DFT results

interstitial C near the interface of amorphous SiO2 on amorphous InGaZnO4, 1.4 Å into the amorphous InGaZnO4 from interface 2, bonded to 1 Ga + 2 O at charge +2, bonded to 2 O + 1 Zn at charge 0 by HISS (remark: one site in one model; a metastable level in HSE06; includes a wider rearrangement of the stack; the defect moves or rebonds away from this site; not converged with the cell's size; the same calculation in HSE06 missed its lab check) → defect level (+1/0) above E<sub>V</sub> of a-InGaZnO<sub>4</sub> 1.95 eV
V_O with 2 added F near the a-Al<sub>2</sub>O<sub>3</sub>/a-InGaZnO<sub>4</sub> interface, in the amorphous InGaZnO<sub>4</sub>, 0.7 Å away from interface 2 by HISS (remark: one site in one model; a metastable level in HSE06; involves a charge at which the stack's own anions bond to each other; the same calculation in HSE06 missed its lab check) → defect level (+2/+1) above E<sub>V</sub> of a-InGaZnO<sub>4</sub> 2.05 eV
Ga vacancy with added H near the interface of amorphous HfO<sub>2</sub> on amorphous InGaZnO<sub>4</sub>, in the amorphous InGaZnO<sub>4</sub>, 1.0 Å away from interface 1 by r²SCAN (remark: one site in one model; one charge is only metastable; the glass itself may hold the carrier; includes a wider rearrangement of the stack; the same calculation in HSE06 missed its lab check) → defect level (0/-1) above E<sub>V</sub> of a-InGaZnO<sub>4</sub> 2.01 eV